First-principles data

1. CdIr2Se4 (P-3m1): r2SCAN calculated smallest valence-to-conduction band separation at the same k-point 0.27 eV
2. Cu2ZnTiS4 (I-4): HSE06 calculated bandgap energy 1.81 eV
3. CaAlTiN3 (Cc): PBEsol formation energy -1.45 eV atom⁻¹
4. Ir7PtBi6Sb3S7 (R3), gap: G0W0, wavelength: 248, period: 100, width: 30, height: 150: r2SCAN+rVV10 with the gap of G0W0 from r2SCAN, with independent particles real part of the film's complex refractive index at 248 nm 2.74, film extinction coefficient at 248 nm 2.67
5. Nb2Ge (Cmce): isotropic Eliashberg theory in r2SCAN superconducting critical temperature T_c from the isotropic Eliashberg equations 5.7 K [measured: Nb2Ge (phase not stated): superconducting temperature 1.9 K]
6. Na2SeS4 (Pnma): HSE06 calculated bandgap energy 2.38 eV
7. CdIn2GeP4 (I-42m): HSE06 mean atomic volume 24.1 Å³/atom
8. dichromium carbide (Cr2C) (Pbcn): r2SCAN formation energy 0.00 eV atom⁻¹
9. Ge7Se8 (Amm2): r2SCAN with independent particles and HSE06's gap, where absorption reaches 1 per μm (remark: by direct transitions alone, 0.35 eV above the indirect gap) optical absorption edge taken at α = 1 μm⁻¹ 1.20 eV
10. FeCo5Ga4 (P4/mmm): r2SCAN bandwidth of hyperbolic dispersion 0.00 eV, CIELAB chroma 2, L* value 77, a* (+ red, − green) -2, b* value 1, minimum plasma frequency over polarization directions 2.29 eV
11. K4Ca4Mn8Sn3Sb5(0 0 1) (P4mm): r2SCAN surface energy γ 0.12 J m-2
12. Cs2PbGe (I41/a): r2SCAN calculated density 5.18 g/cm³, energy above the convex hull of competing phases 8 meV atom⁻¹, cohesive energy 2.37 eV atom⁻¹
13. ordered Cd0.5Zn0.5Sb2 (F222): r2SCAN+rVV10 calculated density 6.30 g/cm³, energy above the convex hull of competing phases 45 meV atom⁻¹, cohesive energy 2.38 eV atom⁻¹
14. K2Hf3O6(O2) (P21/m): HSE06 high-frequency dielectric constant ε_∞ 3.13, frequency of the lowest-lying optic mode at the zone centre 67 cm⁻¹, highest zone-centre vibrational frequency including the LO shift 974 cm⁻¹
15. BaTaO3(2 1 0) (Pm-3m): r2SCAN+rVV10 E_vac − E_F 2.23 eV
16. platinum disulfide (PtS2) (Fd-3m): r2SCAN+rVV10 net magnetic moment μ 0.00 μB/atom